Calculated properties

Task: estimate the the study of a defect (r2SCAN, against HSE06's band edges) result for a lithium interstitial in tetragonal strontium gallium oxide Sr₃Ga₂O₆ in No. 139.
Answer: ΔHf of the defect at EF = E_VBM + Eg/2 in its most favorable growth limit 0.25 eV and energy to form the interstitial from its elemental reservoir at a mid-gap Fermi level -1.00 eV

Q: What does r2SCAN, from the elastic constants give for rhombohedral ordered In₁.₅Ga₀.₅O₃ in No. 148?
A: The polycrystalline longitudinal sound velocity is 6.27 km/s, the shear-wave speed in the polycrystal is 3.21 km/s and the Debye characteristic temperature from elastic data is 462 K.